Simulation summary

Within r2SCAN molecular dynamics, one impact of a neutral 8 eV He atom on bare W(100) slab (incident along the normal, on a line that passes 0.81 Å from W at the top and 1.67 Å from W 1.5 Å below the top, slab at 0 K) (remark: one trajectory, not a mean) is found to have a depth of the lowest point of the He trajectory below the topmost target atom (negative above it) of -0.89 Å, a smallest projectile–W internuclear distance during the collision of 1.32 Å and a max. recoil energy (target W atoms) of 0.28 eV.